DFT results

Crystal & Symmetry & Case & Theory & Remark & Calculated band gap [eV] & observed \\
\hline
Sc₄Pb₅Ge₃ & Cm & - & r²SCAN & - & 0.00 & - \\
SrLa₂Cu₆ & - & (10-10) slab, t_film ≈ 13 Å, surface ∥ parent {11-20}_hex, Ag replacing the outermost Cu & GGA-PBEsol & - & 0.00 & - \\
Ta8Mo & I4/mmm & (110) surface, 13.9 Å film & r2SCAN+rVV10+SOC & - & 0.00 & - \\
Tl₂HgBr₄(100) slab & C2/m & t_film = 11.8 Å & HSEsol & - & 2.76 & - \\
RbBa₂TaO₅(100) slab & Immm & t_film = 4.0 Å & HSE & - & 3.33 & - \\
hexagonal C40 TiSi₂(11-20) slab & - & t_film = 3.9 Å & r²SCAN & - & 0.00 & bulk TiSi2 (face-centred orthorhombic, Fddd): band gap = 0 eV (a metal, no gap) \\
VSn & - & (10-11) slab, approximately 8 Å thick, with Pb on the outermost Sn sites & r²SCAN & doubtful & 0.00 & - \\
Ti₄AlSiC₂(11-20) slab & P-6m2 & t_film = 7.6 Å & r²SCAN & - & 0.00 & - \\
Mg₂AgGaS₄ & Fmm2 & - & GW (G0W0@r2SCAN) & - & 3.60 & - \\
W₄MnCr₇Ge₂Si₂ & Fmm2 & - & HSE & - & 0.00 & - \\
ordered Mg₀.₂₅Hg₀.₇₅S & P-43m & - & r²SCAN & - & 0.77 & - \\
ordered CdSe₀.₅S₀.₅ & Pmc2₁ & - & HSE12 & - & 2.14 & - \\
Nb₃MoAl₂C₂(11-20) slab & P3m1 & t_film = 7.7 Å & HSE & - & 0.00 & - \\
Ir4CuAl5 & P4/mmm & (101) surface, 8.8 Å film & vdW-DF-C09 & - & 0.00 & - \\
Zr₂PdS₆ & P-1 & - & PBE0 & - & 1.92 & - \\
Cs₂BaCdAs₂ & P-4m2 & - & HSE & - & 0.76 & - \\
Cd₂HgO₃(11-20) slab & R-3m & t_film = 3.4 Å & HSE & - & 2.56 & - \\
CoCu₂Al₄(010) slab & Cm & t_film = 5.5 Å & GGA-PBEsol & - & 0.00 & - \\
Mn₂AuC(11-20) slab & R-3m & t_film = 7.2 Å & HSE03 & - & 0.00 & - \\
SrRh₂SiAs(100) slab & I4mm & t_film = 4.1 Å & HSE & - & 0.00 & - \\
Ca₂BiF(100) slab & P4/nmm & t_film = 11.6 Å & GGA-PBEsol & - & 0.66 & - \\
Ta₃Ti₂Ru₇ & P-3m1 & - & LDA & - & 0.00 & - \\
RbSnCl₂I & P2₁/m & - & HSE12 & - & 2.89 & - \\
SrTcO₃(100) slab & C2/m & t_film = 18.2 Å & GGA-PBEsol & - & 0.25 & - \\
Ta₃W₂Mo & P3m1 & - & HSE & - & 0.00 & - \\
Pd4CuNiIn6 & I4/mmm & - & LDA & - & 0.00 & - \\
Ag3Pd5 & Imm2 & - & mBEEF & - & 0.00 & - \\
Ba₂Rh(10-10) slab & P-3m1 & t_film = 15.4 Å & mBEEF & - & 0.00 & - \\
Sn₄Ge₄Se₅Te₃ & Pm & - & HSE & - & 0.98 & - \\
Pt₃Cu₂ & P4/m & - & BEEF-vdW & - & 0.00 & - \\
Hf₃Fe₄In & C2/m & - & HSEsol & - & 0.00 & - \\
CaCu2GeS4 & I-42m & - & r²SCAN & - & 1.61 & - \\